First-principles data

We ran LAK with a full core hole on r2SCAN geometries on an O atom (neighbours Ga at 1.87 Å (which has 4 O), Zn at 1.99 Å (5 O), In at 2.22 Å (6 O), In at 2.29 Å (6 O)) in amorphous InGaZnO4 (cooled at 3 K/ps) (defect-free, quenched sample 8, 1 eV broadening, energy scale calibrated to ZnO's measured peak) (remark: not checked against measurements; a learned potential made the glass) and found that its oxygen K-edge photoabsorption cross section at peak 1 of 4 is 1.04 Mb, its σ$_{peak}$ (O K-edge, 2nd of 4 peaks) is 1.01 Mb, its O K-edge NEXAFS cross section at the 3rd of 4 maxima is 0.46 Mb and its oxygen K-edge X-ray absorption cross section at peak 4 of 4 is 0.42 Mb. We ran r2SCAN with half a core hole on an O atom (of a hydroxyl; neighbours Zn at 2.02 Å (which has 4 O), In at 2.15 Å (6 O), In at 2.26 Å (6 O); H at 1.003 Å; 1.0 Å from the defect) at interstitial H (charge +1; as a hydroxyl; nearest metals Zn at 2.2 Å, Zn at 2.5 Å, In at 2.6 Å, In at 2.6 Å and In at 2.8 Å) in amorphous In-Zn-O with In:Zn = 1:2 (1 eV line broadening, absolute energy scale set by the measured peak of ZnO) (remark: not checked against measurements; a learned potential made the glass) and found that its oxygen K-edge photoabsorption cross section at peak 1 of 2 is 0.64 Mb and its σ$_{peak}$ (O K-edge, 2nd of 2 peaks) is 1.43 Mb. We ran r2SCAN with a full core hole on an O atom (neighbours Ga at 1.82 Å (which has 4 O), Ga at 1.95 Å (5 O), In at 2.12 Å (6 O)) in amorphous In-Ga-Zn-O (In:Ga:Zn = 1:3:6) (pristine structure from quench run 6, 1 eV line broadening, absolute energy scale set by the measured peak of ZnO) (remark: not checked against measurements; a learned potential made the glass) and found that its oxygen K-edge photoabsorption cross section at peak 1 of 3 is 1.03 Mb, its σ$_{peak}$ (O K-edge, 2nd of 3 peaks) is 0.87 Mb and its O K-edge NEXAFS cross section at the 3rd of 3 maxima is 0.43 Mb. We ran r2SCAN with a full core hole on an O atom (neighbours In at 2.18 Å (which has 6 O), In at 2.18 Å (5 O), In at 2.19 Å (6 O), In at 2.30 Å (6 O)) in amorphous In-Zn-O with In:Zn = 2:1 (pristine structure from quench run 1, 1 eV line broadening, absolute energy scale set by the measured peak of ZnO) (remark: not checked against measurements; a learned potential made the glass) and found that its oxygen K-edge photoabsorption cross section at peak 1 of 2 is 1.49 Mb and its σ$_{peak}$ (O K-edge, 2nd of 2 peaks) is 0.63 Mb. We ran r2SCAN with a full core hole on an O atom (neighbours Ga at 1.87 Å (which has 4 O), Ga at 1.90 Å (4 O), Ga at 1.91 Å (4 O); 2.51 Å from the defect) at an O vacancy (charge 0; the missing O was bonded to 2 Ga and 1 Zn; nearest metals Ga at 1.6 Å, Zn at 1.8 Å, Ga at 2.3 Å, Ga at 2.5 Å and Zn at 3.4 Å) in amorphous Ga-Zn-O with Ga:Zn = 2:1 (1 eV line broadening, absolute energy scale set by the measured peak of ZnO) (remark: not checked against measurements; a learned potential made the glass) and found that its oxygen K-edge photoabsorption cross section at peak 1 of 2 is 1.52 Mb and its σ$_{peak}$ (O K-edge, 2nd of 2 peaks) is 0.99 Mb. We ran LAK with a full core hole on r2SCAN geometries on an O atom (neighbours In at 2.17 Å (which has 6 O), In at 2.19 Å (6 O), In at 2.35 Å (6 O), In at 2.40 Å (5 O); 3.86 Å from the defect) at an O vacancy (charge 0; the missing O was bonded to 4 In; nearest metals In at 1.8 Å, In at 2.0 Å, In at 2.4 Å, In at 2.7 Å and In at 3.6 Å) in amorphous In-Ga-Zn-O (In:Ga:Zn = 4:1:1) (1 eV line broadening, absolute energy scale set by the measured peak of ZnO) (remark: not checked against measurements; a learned potential made the glass; it may ionize in a larger cell) and found that its oxygen K-edge photoabsorption cross section at peak 1 of 2 is 1.04 Mb and its σ$_{peak}$ (O K-edge, 2nd of 2 peaks) is 0.93 Mb. We ran r2SCAN with a full core hole on an O atom (neighbours Ga at 1.97 Å (which has 4 O), Ga at 2.10 Å (5 O), In at 2.12 Å (6 O), In at 2.23 Å (7 O); 1.89 Å from the defect) at an O vacancy (charge +2; the missing O was bonded to 2 In and 1 Ga; nearest metals Ga at 2.0 Å, In at 2.3 Å, In at 2.5 Å, Ga at 2.7 Å and In at 3.0 Å) in amorphous In-Ga oxide (In:Ga = 2:1) (1 eV broadening, energy scale calibrated to ZnO's measured peak) (remark: not checked against measurements; a learned potential made the glass) and found that its oxygen K-edge photoabsorption cross section at peak 1 of 2 is 1.26 Mb and its σ$_{peak}$ (O K-edge, 2nd of 2 peaks) is 0.68 Mb. When an O atom (neighbours Ga at 1.96 Å (which has 4 O), In at 2.22 Å (5 O), In at 2.27 Å (5 O), In at 2.30 Å (6 O); 2.42 Å from the defect) at an O vacancy (charge +2; the missing O was bonded to 4 In; nearest metals In at 2.2 Å, In at 2.4 Å, In at 2.6 Å, Ga at 2.7 Å and In at 2.8 Å) in amorphous In-Ga-Zn-O (In:Ga:Zn = 2:3:1) (1 eV line broadening, absolute energy scale set by the measured peak of ZnO) is calculated with r2SCAN with a full core hole (remark: not checked against measurements; a learned potential made the glass), the oxygen K-edge photoabsorption cross section at peak 1 of 4 is 1.68 Mb, the σ$_{peak}$ (O K-edge, 2nd of 4 peaks) is 0.59 Mb, the O K-edge NEXAFS cross section at the 3rd of 4 maxima is 0.44 Mb and the oxygen K-edge X-ray absorption cross section at peak 4 of 4 is 0.46 Mb. When an O atom (neighbours Zn at 1.91 Å (which has 4 O), In at 2.16 Å (5 O), In at 2.24 Å (6 O), In at 2.33 Å (6 O)) in amorphous In-Ga-Zn-O (In:Ga:Zn = 3:2:1) (pristine structure from quench run 2, 1 eV line broadening, absolute energy scale set by the measured peak of ZnO) is calculated with LAK with a full core hole on r2SCAN geometries (remark: not checked against measurements; a learned potential made the glass), the oxygen K-edge photoabsorption cross section at peak 1 of 2 is 1.24 Mb and the σ$_{peak}$ (O K-edge, 2nd of 2 peaks) is 0.82 Mb. When an O atom (neighbours Zn at 1.92 Å (which has 4 O), Zn at 2.00 Å (4 O), In at 2.05 Å (6 O)) in amorphous In-Ga-Zn-O (In:Ga:Zn = 2:1:2) (pristine structure from quench run 7, 1 eV line broadening, absolute energy scale set by the measured peak of ZnO) is calculated with r2SCAN with a full core hole (remark: not checked against measurements; a learned potential made the glass), the oxygen K-edge photoabsorption cross section at peak 1 of 4 is 0.70 Mb, the σ$_{peak}$ (O K-edge, 2nd of 4 peaks) is 0.69 Mb, the O K-edge NEXAFS cross section at the 3rd of 4 maxima is 0.70 Mb and the oxygen K-edge X-ray absorption cross section at peak 4 of 4 is 0.55 Mb. When an O atom (of a hydroxyl; neighbours Zn at 1.94 Å (which has 4 O), Zn at 1.97 Å (4 O), Zn at 2.40 Å (4 O); H at 1.014 Å; 1.01 Å from the defect) at interstitial H (charge +1; as a hydroxyl; nearest metals Zn at 2.3 Å, Zn at 2.4 Å, Zn at 2.5 Å, Zn at 2.6 Å and Zn at 3.1 Å) in amorphous In-Zn-O with In:Zn = 1:5 (1 eV line broadening, absolute energy scale set by the measured peak of ZnO) is calculated with r2SCAN with a full core hole (remark: not checked against measurements; a learned potential made the glass), the oxygen K-edge photoabsorption cross section at peak 1 of 2 is 0.88 Mb and the σ$_{peak}$ (O K-edge, 2nd of 2 peaks) is 1.47 Mb. We ran LAK with a full core hole on r2SCAN geometries on an O atom (of a hydroxyl; neighbours Zn at 2.01 Å (which has 4 O), Zn at 2.06 Å (4 O), Zn at 2.10 Å (4 O); H at 0.968 Å; 0.97 Å from the defect) at interstitial H (charge +1; as a hydroxyl; nearest metals Zn at 2.6 Å, Zn at 2.6 Å, Zn at 2.7 Å, Zn at 3.1 Å and Ga at 3.4 Å) in amorphous Ga-Zn oxide (Ga:Zn = 1:5) (1 eV broadening, energy scale calibrated to ZnO's measured peak) (remark: not checked against measurements; a learned potential made the glass; includes a lasting rearrangement of the glass) and found that its oxygen K-edge photoabsorption cross section at peak 1 of 3 is 1.39 Mb, its σ$_{peak}$ (O K-edge, 2nd of 3 peaks) is 0.76 Mb and its O K-edge NEXAFS cross section at the 3rd of 3 maxima is 0.57 Mb. When an O atom (neighbours Ga at 1.81 Å (which has 4 O), Ga at 1.86 Å (5 O), Ga at 2.08 Å (4 O); 2.18 Å from the defect) at an O vacancy (charge 0; the missing O was bonded to 3 Ga; nearest metals Ga at 1.4 Å, Ga at 1.7 Å, Ga at 2.3 Å, Ga at 3.0 Å and Ga at 3.6 Å) in Ga$_{2}$O$_{3}$ (amorphous) (1 eV line broadening, absolute energy scale set by the measured peak of ZnO) is calculated with r2SCAN with a full core hole (remark: not checked against measurements; a learned potential made the glass), the oxygen K-edge photoabsorption cross section at peak 1 of 4 is 0.90 Mb, the σ$_{peak}$ (O K-edge, 2nd of 4 peaks) is 0.89 Mb, the O K-edge NEXAFS cross section at the 3rd of 4 maxima is 0.88 Mb and the oxygen K-edge X-ray absorption cross section at peak 4 of 4 is 0.39 Mb. When an O atom (neighbours Ga at 1.79 Å (which has 4 O), Ga at 1.93 Å (5 O), Zn at 2.00 Å (4 O)) in amorphous Ga-Zn oxide (Ga:Zn = 5:1) (defect-free, quenched sample 8, 1 eV broadening, energy scale calibrated to ZnO's measured peak) is calculated with r2SCAN with half a core hole (remark: not checked against measurements; a learned potential made the glass), the oxygen K-edge photoabsorption cross section at peak 1 of 3 is 1.18 Mb, the σ$_{peak}$ (O K-edge, 2nd of 3 peaks) is 1.22 Mb and the O K-edge NEXAFS cross section at the 3rd of 3 maxima is 0.65 Mb. We ran r2SCAN with half a core hole on an O atom (neighbours Zn at 1.89 Å (which has 4 O), In at 2.19 Å (6 O), In at 2.21 Å (5 O), In at 2.27 Å (5 O); 3.0 Å from the defect) at an O vacancy (charge 0; the missing O was bonded to 3 In and 1 Zn; nearest metals In at 2.0 Å, In at 2.1 Å, Zn at 2.5 Å, In at 2.7 Å and Zn at 2.9 Å) in amorphous In-Ga-Zn-O (In:Ga:Zn = 3:1:1) (1 eV line broadening, absolute energy scale set by the measured peak of ZnO) (remark: not checked against measurements; a learned potential made the glass; it may ionize in a larger cell) and found that its oxygen K-edge photoabsorption cross section at peak 1 of 2 is 0.95 Mb and its σ$_{peak}$ (O K-edge, 2nd of 2 peaks) is 1.02 Mb.